Computed values

| Formula | Symmetry | Case | Functional | Remark | Result |
|---|---|---|---|---|---|
| half-Heusler TaPtGa | - | - | r2SCAN meta-GGA | - | atomic volume 18.1 Å3/atom |
| FeNiP | P-62m | - | r2SCAN meta-GGA | - | atomic volume 11.0 Å3/atom |
| Y2ZnSe4 | Fd-3m | - | derived from HSE06, and from the study of doping limits (r2SCAN+rVV10, against HSE06's band edges) | - | separation of the n-type and p-type Fermi-level pinning energies 1.80 eV |
| Zr3N4 (zirconium(IV) nitride) | R-3m | (10-11) slab | DFT (PBEsol) | - | surface formation energy 1.32 J/m2 |
| BeZrN2 | P3m1 | - | HSEsol | - | theoretical minimum direct band gap 3.61 eV; theoretical energy gap including spin-orbit interaction 2.99 eV; D_calc 5.14 g/cm3; formation energy with respect to competing phases 195 meV per atom |
| LiGdSiO4 | Pnma | - | r2SCAN meta-GGA | - | E_form -3.19 eV/atom |
| LiLa2YTa2O8F4 | P2/c | - | r2SCAN meta-GGA | - | E_form -3.69 eV/atom |
| Cr7IrNb8O32 | P-1 | - | r2SCAN+U | - | atomic volume 10.7 Å3/atom |
| Rb2AgVSe4 | Fddd | - | r2SCAN+rVV10 | - | atomic volume 42.6 Å3/atom |
| CsBa5Ti17NbSb24 | Fmm2 | - | r2SCAN+rVV10 | - | Wulff-averaged surface energy 0.46 J/m2; relative area of the most exposed facet family in the Wulff construction 72 %; flatness of the Wulff construction 4.59; equilibrium crystal shape (ECS) elongation 1.09; ECS sphericity 0.62; formation energy of a 5 nm nanoparticle -0.606 eV/atom |
| Ti47RuBeGe47 | Pm | - | r2SCAN meta-GGA | - | atomic volume 15.8 Å3/atom |
| (011)-oriented K3HgInTeS3 surface | P21/c | - | r2SCAN meta-GGA | - | ionization energy 4.05 eV |
| (111)-oriented CaY3CuAu3Si4 surface | C2/m | - | r2SCAN meta-GGA | - | surface formation energy 1.21 J/m2 |
| Cs2KYH6 | P21 | - | r2SCAN meta-GGA | - | E_form -0.41 eV/atom |
| Cs2PbW2MoO12 | C2 | - | r2SCAN meta-GGA | - | atomic volume 16.1 Å3/atom |
| double perovskite Ba2YSbO6 | Fm-3m | - | r2SCAN meta-GGA | - | magnetization M 0.00 μ_B/atom |
| Mn2Be6Si | P-3m1 | element: Si | r2SCAN meta-GGA | - | surface energy for the energetically favored orientation and termination 1.08 J/m2; WF of the most easily formed facet in its most stable termination 4.66 eV; exposed Si fraction on the most stable surface (top view) 42 % |
| NbGaGe | Cmcm | - | r2SCAN meta-GGA | - | magnetization M 0.00 μ_B/atom |
| CsPt4Ge4 | I4/m | - | RPBE | on (100) | zero-charge potential calculated with the RPBE functional -1.16 V; areal double-layer capacitance Cdl from DFT-RPBE 12.5 μF/cm² |
| ZnGaPS | Pmn21 | copper-on-zinc substitution (Cu_Zn) | r2SCAN, against HSE06's band edges | - | copper acceptor binding energy relative to the top of the valence band 0.64 eV; distance of the deepest charge transition level from the closer band edge 0.64 eV |
| CsYS2 | R-3m | - | r2SCAN+rVV10 | - | E_form -2.18 eV/atom |
| La2Si | P-62m | (11-21) surface | r2SCAN meta-GGA | - | surface formation energy 0.81 J/m2 |
| CsNb3O6 | R-3 | - | r2SCAN meta-GGA | - | E_form -2.60 eV/atom |
| BaSr2Mg2Cu2As2P2 | P-3 | - | HSE06 hybrid DFT | - | E_form -0.97 eV/atom |